First-principles data

Task: estimate the HSE06 result for a SrPtAl2Si(100) slab (I4mm, #107) (12.6 Å thin film) (remark: doubtful: it includes the strain energy of another functional's geometry).
Answer: surface energy per unit area 1.16 J/m²

Task: estimate the HISS result for a film with its surfaces parallel to the (10-10) planes of Zr6AlAs2 (roughly 13 angstroms thick, using the ordered phase's crystallographic axes, outermost zirconium atoms replaced by hafnium).
Answer: workfunction 3.49 eV

Q: What does r2SCAN give for V3Rh7 (C2/m)?
A: The a-axis lattice constant is 13.71 Å, the b lattice parameter is 3.784 Å, the c lattice constant is 5.331 Å, the crystallographic density D_x is 10.76 g cm⁻³, the average distance from each atom to its closest neighbor is 2.599 Å and the interaxial angle β in the conventional cell is 103.0 degrees.

Task: estimate the vdW-DF-cx result for the point defect Co_Au in TiAu4 (C2/m, #12) (1 out of 24) (remark: doubtful: it includes the strain energy of another functional's geometry).
Answer: substitution energy E_sub 0.20 eV

Q: What does r2SCAN give for a ZnSe(010) slab (Pmmn, #59) (6.1 Å thin film)?
A: The ionisation energy is 5.98 eV.
When ZnSe (F-43m) is measured, the ionisation energy is 6.82 eV (vacuum-cleaved surface).

Task: estimate the r2SCAN result for a wurtzite-derived Mg2SbN3(100) slab (Cmc21, #36) (15.4 Å thin film).
Answer: ionisation energy 5.06 eV

Task: estimate the BEEF-vdW result for a neutral Al vacancy (site 2 of 3) in La2Au3Al4Ge (P-4m2) (30-atom cell).
Answer: density of electronic states g(E) within roughly 0.4 eV on either side of the Fermi level 0.498 states/eV per atom

Task: estimate the HISS result for NiTi2O5 (Cmcm, #63).
Answer: magnetization M 0.25 μB/atom

Task: estimate the r²SCAN+SOC result for a neutral Pt vacancy in Ba2Pt6BSb (R-3m) (30-atom cell, from the pure elements) (remark: doubtful: it includes the strain energy of another functional's geometry).
Answer: E_f 0.60 eV

Q: What does SG4 give for Au3In2Bi2 (C2/m) (remark: doubtful: it includes the strain energy of another functional's geometry)?
A: The formation enthalpy is -0.04 eV per atom.

Q: What does optPBE-vdW give for As substituting for S in Al2SSe2 (I41md) (1 in 6)?
A: The total magnetic moment per cell is 1.003 μ_B and the maximum site-projected spin moment is 0.356 μ_B.

Q: What does PBEsol give for Zn substituting for Co in Zr6CoSi2 (P31m) (1 in 6)?
A: The substitution energy E_sub is 0.36 eV.